{"formula": "CrGaS2Cl2", "sg": "Pmm2", "case": "using the CrGaS2Br2 cell parameters", "xc": "DFT-LDA", "maximum spin magnetic moment on a single atom [μ_B]": 2.691}
{"formula": "MgLa2CrO6 (magnesium lanthanum chromium oxide)", "sg": "R-3", "xc": "DFT (PBE)", "remark": "doubtful", "maximum spin magnetic moment on a single atom [μ_B]": 1.643}